Calculated properties

Nb3Mo3B4 (Amm2, #38)
functional: DFT (r2SCAN)
interband ε2 (3 eV): 21
interband ε2 (5 eV): 14

MoNiP (P-62m, #189)
functional: DFT (r2SCAN)
interband ε2 (0.5 eV): 61
interband ε2 (0.75 eV): 40
interband ε2 (1 eV): 29
interband ε2 (1.25 eV): 34
interband ε2 (1.5 eV): 31
interband ε2 (2 eV): 20

Sc3Zr3RuBi2 (P-62m)
functional: DFT (r2SCAN)
interband ε2 (3 eV): 17
interband ε2 (5 eV): 8.8

LaPt4Sn2 (I4/mcm, #140)
functional: DFT (r2SCAN)
interband ε2 (0.5 eV): 35
interband ε2 (0.75 eV): 29
interband ε2 (1 eV): 25
interband ε2 (1.25 eV): 19
interband ε2 (1.5 eV): 16
interband ε2 (2 eV): 23

SrCaGaSi (Amm2)
functional: DFT (r2SCAN)
interband ε2 (0.5 eV): 2.4
interband ε2 (0.75 eV): 4.4
interband ε2 (1 eV): 9.6
interband ε2 (1.25 eV): 8.7
interband ε2 (1.5 eV): 13
interband ε2 (2 eV): 17

Ca5ZnPb3 (P6_3/mcm, #193)
functional: DFT (r2SCAN)
interband ε2 (3 eV): 8.8
interband ε2 (5 eV): 5.4

Ag5Au4In (C2/m, #12)
functional: DFT (r2SCAN)
interband ε2 (3 eV): 4.9
interband ε2 (5 eV): 4.0

Ba2Cu3AgSb4 (P-4m2, #115)
functional: r2SCAN+rVV10
interband ε2 (3 eV): 16
interband ε2 (5 eV): 7.4

NiCu4Zn4 (I4/mmm)
functional: DFT (r2SCAN)
interband ε2 (0.5 eV): 38
interband ε2 (0.75 eV): 13
interband ε2 (1 eV): 6.0
interband ε2 (1.25 eV): 7.1
interband ε2 (1.5 eV): 11
interband ε2 (2 eV): 12

LaSc2Fe (P4/mmm, #123)
functional: DFT (r2SCAN)
interband ε2 (3 eV): 9.9
interband ε2 (5 eV): 5.6

SrMg3Rh (P2_1/m, #11)
functional: DFT (r2SCAN)
interband ε2 (3 eV): 7.2
interband ε2 (5 eV): 2.3

W3NiRh4 (I4/mmm, #139)
functional: DFT (r2SCAN)
interband ε2 (3 eV): 30
interband ε2 (5 eV): 11

YAg5Al2 (Immm, #71)
functional: DFT (r2SCAN)
interband ε2 (3 eV): 8.5
interband ε2 (5 eV): 5.3

Mg7Ag3 (C2/m, #12)
functional: DFT (r2SCAN)
interband ε2 (3 eV): 4.9
interband ε2 (5 eV): 0.99

Y6PdSi2 (P-62m, #189)
functional: DFT (r2SCAN)
interband ε2 (3 eV): 11
interband ε2 (5 eV): 7.1

Cu3Au5 (P4/mmm, #123)
functional: DFT (r2SCAN)
interband ε2 (3 eV): 7.7
interband ε2 (5 eV): 4.9

Li3Pd3Zn2 (R3m, #160)
functional: DFT (r2SCAN)
interband ε2 (3 eV): 7.5
interband ε2 (5 eV): 3.3

TeSeF (P-1, #2)
functional: r2SCAN+rVV10
interband ε2 (3 eV): 6.1
interband ε2 (5 eV): 9.9

AgNiS4 (P2/c, #13)
functional: DFT (r2SCAN)
interband ε2 (3 eV): 8.7
interband ε2 (5 eV): 5.2

Sc3HfPd4 (R-3m, #166)
functional: DFT (r2SCAN)
interband ε2 (0.5 eV): 74
interband ε2 (0.75 eV): 21
interband ε2 (1 eV): 16
interband ε2 (1.25 eV): 14
interband ε2 (1.5 eV): 8.1
interband ε2 (2 eV): 5.8

Sr2Pt4SnBi3 (P-4m2, #115)
functional: r2SCAN+rVV10
interband ε2 (3 eV): 8.7
interband ε2 (5 eV): 7.9

BaIrGa (P4/nmm, #129)
functional: r2SCAN+rVV10
interband ε2 (0.5 eV): 6.6
interband ε2 (0.75 eV): 32
interband ε2 (1 eV): 32
interband ε2 (1.25 eV): 22
interband ε2 (1.5 eV): 29
interband ε2 (2 eV): 15

ordered In0.75Al0.25 (R-3m, #166)
functional: DFT (r2SCAN)
interband ε2 (0.5 eV): 169
interband ε2 (0.75 eV): 127
interband ε2 (1 eV): 71
interband ε2 (1.25 eV): 53
interband ε2 (1.5 eV): 28
interband ε2 (2 eV): 13

Ca3AlO (Pm-3m, #221)
functional: DFT (r2SCAN)
interband ε2 (3 eV): 11
interband ε2 (5 eV): 3.1